Simulation summary

DFT (PBEsol) predicts that Rh₂CoAl₄ (R3̄m, rhombohedral) has a bulk modulus of 166 GPa.

MACE-MPA-0 (machine-learned potential) predicts that Na₂TiCrS₄ (P2/m, monoclinic) has a bulk modulus of 56 GPa.

MACE-MPA-0 (machine-learned potential) predicts that SrBePH (P3m1, trigonal) has a bulk modulus of 65 GPa.

DFT (PBEsol) gives TeSe₅ (C2, monoclinic) a bulk modulus of 30 GPa.